{"formula": "orthorhombic CoCl2·2H2O", "sg": "Immm", "case": "transition: Néel", "xc": "r2SCAN fit to orders", "Weiss temperature θ from a fit to spin-configuration energies [K]": -390, "spin-wave bandwidth from exchange constants fitted to magnetic orderings [meV]": 64, "magnon velocity from energy mapping [km s⁻¹]": 34.7}
{"formula": "orthorhombic CoLa4LiO8", "sg": "Cmmm", "case": "transition: Néel", "xc": "r2SCAN+U fit to orders", "Weiss temperature θ from a fit to spin-configuration energies [K]": -28}